Computed values

Compound; Symmetry; System; Method; Remark; Net moment [μB/atom]
vanadium aluminum oxide VAlO3; R32, no. 155; ε_biax = +0.5% in the (0001) plane; PBEsol; -; 0.40
intermetallic SrCaMn2Bi4; P4mm, no. 99; -; LAK; not the ground state; 1.12